Compound  System  Functional  Remark  ⁶⁷Zn quadrupole coupling constant (C_Q) [MHz]
low-density a-InGaZnO₄ (ρ = 4.75 g/cm³)  Zn atom (bonded to 5 O; 2.57 Å from the defect) at interstitial H (charge +1; as a hydroxyl; nearest metals In at 2.5 Å, In at 2.5 Å, Zn at 2.6 Å, In at 2.7 Å and In at 2.7 Å)  HSE06 on r2SCAN geometries  such values missed their lab check; a learned potential made the glass  21.7